PdIn2 in Fm-3m | DFT (PBEsol) | average DOS within approximately ±0.2 eV of the Fermi level 0.378 states/eV per atom | mean carrier speed at the Fermi energy 11.69 10⁵ m/s | G_VRH 27.47 GPa | E_VRH 74.90 GPa | elastic stiffness constant C11 125.3 GPa | elastic stiffness constant C12 74.44 GPa
Cu2AlBiO6 in R3 | DFT-LDA | average DOS within approximately ±0.2 eV of the Fermi level 1.058 states/eV per atom | maximum local spin moment 0.000 Bohr magnetons
MgFeF6 in R-3 | DFT (PBEsol) (remark: doubtful: the average over energy may be far from the value at the Fermi level itself, and can even change the other way) | average DOS within approximately ±0.2 eV of the Fermi level 0.572 states/eV per atom
Ta2GaB in P6_3/mmc | r2SCAN meta-GGA | average DOS within approximately ±0.2 eV of the Fermi level 0.204 states/eV per atom
Y2Al2Se in R-3m | DFT (PBEsol) (remark: doubtful: the average over energy may be far from the value at the Fermi level itself, and can even change the other way) | average DOS within approximately ±0.2 eV of the Fermi level 0.301 states/eV per atom
RuGe in R-3m | r²SCAN+SOC | average DOS within approximately ±0.2 eV of the Fermi level 1.186 states/eV per atom | mean carrier speed at the Fermi energy 2.808 10⁵ m/s
V2PtS4Se2 in P3m1, with the lattice vectors of Sn2PtS4Se2 | rVV10 | average DOS within approximately ±0.2 eV of the Fermi level 0.855 states/eV per atom | spin polarization around the Fermi energy 83.64 % | maximum local spin moment 1.396 Bohr magnetons
HfNb2TiC4 in P2/m | WC | average DOS within approximately ±0.2 eV of the Fermi level 0.321 states/eV per atom
BaMoN2 in P4/nmm | MS-B86bl | average DOS within approximately ±0.2 eV of the Fermi level 0.935 states/eV per atom
NbZr2CN2 in Imm2, on the lattice of HfZr2CN2 | TM | average DOS within approximately ±0.2 eV of the Fermi level 0.338 states/eV per atom
D022 NbNi3, ε = +1% along [110], all other strain components zero | r2SCAN meta-GGA | average DOS within approximately ±0.2 eV of the Fermi level 0.402 states/eV per atom | mean carrier speed at the Fermi energy 4.171 10⁵ m/s | strain energy 1.373 meV/atom | stress along the uniaxial loading direction (positive for tension) 3.584 GPa
BaEu4Cd in P4/mmm | HSE06 hybrid DFT (remark: doubtful: it relaxed to a cell whose proportions differ from the given one's by over 8%) | average DOS within approximately ±0.2 eV of the Fermi level 0.859 states/eV per atom | spin polarization around the Fermi energy 29.63 % | G_VRH 8.22 GPa | E_VRH 20.42 GPa | elastic stiffness constant C11 26.96 GPa | elastic stiffness constant C12 5.09 GPa
Hf2PtSe4Te2 in P3m1 | optB88-vdW | average DOS within approximately ±0.2 eV of the Fermi level 0.180 states/eV per atom
Na2MnO2 in P-3m1 | DFT (PBEsol) | average DOS within approximately ±0.2 eV of the Fermi level 0.467 states/eV per atom | spin polarization around the Fermi energy 82.64 % | maximum local spin moment 3.661 Bohr magnetons
MgTa2C in R3m | r2SCAN meta-GGA | average DOS within approximately ±0.2 eV of the Fermi level 0.352 states/eV per atom | mean carrier speed at the Fermi energy 3.281 10⁵ m/s | unscreened plasma energy averaged over polarisation directions 2.685 eV | in-plane Drude plasma frequency 2.562 eV | ħω_p,c 2.916 eV | direction-averaged ρλ 28.64 10⁻¹⁶ Ω m²
BaSbSi in P-6m2 | AM05 | average DOS within approximately ±0.2 eV of the Fermi level 0.582 states/eV per atom | mean carrier speed at the Fermi energy 6.082 10⁵ m/s
BaLaHf2O5 in P4/mmm | WC | average DOS within approximately ±0.2 eV of the Fermi level 0.198 states/eV per atom
Ta2Si in I4/mcm, ε = +2.4% along [100], all other strain components zero | OFR2 | average DOS within approximately ±0.2 eV of the Fermi level 0.547 states/eV per atom | strain energy 9.292 meV/atom | stress along the uniaxial loading direction (positive for tension) 7.998 GPa
BaNi3 in R-3m | PBEsol+U | average DOS within approximately ±0.2 eV of the Fermi level 0.930 states/eV per atom | mean carrier speed at the Fermi energy 2.714 10⁵ m/s
La4O in Pm-3m, -1.6% biaxial strain in the (110) plane | HSE06 hybrid DFT | average DOS within approximately ±0.2 eV of the Fermi level 0.955 states/eV per atom | strain energy 4.066 meV/atom | average in-plane normal stress (+ tensile, − compressive) -1.464 GPa
LaY2ZrO in P4/mmm | SCAN | average DOS within approximately ±0.2 eV of the Fermi level 0.987 states/eV per atom
Ti3Ga in Pm-3n | DFT (PBEsol) | average DOS within approximately ±0.2 eV of the Fermi level 1.234 states/eV per atom | G_VRH 68.59 GPa | E_VRH 174.3 GPa | elastic stiffness constant C11 230.3 GPa | elastic stiffness constant C12 75.13 GPa | elastic stiffness constant C44 63.17 GPa
TiAgCu4 in F-43m, +1.5% [001]/[110] shear strain | DFT (PBEsol) | average DOS within approximately ±0.2 eV of the Fermi level 0.692 states/eV per atom | strain energy 0.739 meV/atom | shear stress 1.202 GPa
MgPdZn2 in I4/mmm | r2SCAN meta-GGA | average DOS within approximately ±0.2 eV of the Fermi level 0.208 states/eV per atom | mean carrier speed at the Fermi energy 10.63 10⁵ m/s | unscreened plasma energy averaged over polarisation directions 6.784 eV | in-plane Drude plasma frequency 7.444 eV | ħω_p,c 5.218 eV | direction-averaged ρλ 12.38 10⁻¹⁶ Ω m²